Crystal, Symmetry, Functional, Remark, top zone-centre optical mode [1/cm]
antimony sulfide, "R-3m, #166", r²SCAN+rVV10, without LO-TO splitting, 291